Calculated properties

We ran HSE06 on an O vacancy with added F near the interface of SiO2 on relaxed Si0.5Ge0.5(001) (0.0 Å into the amorphous SiO2 from interface 1) (remark: one site in one model; its depth differs with its charge; this method missed its lab check) and found that its thermodynamic charge transition level ε(+1/-1) referenced to the Si₀.₅Ge₀.₅ valence band maximum is 0.50 eV.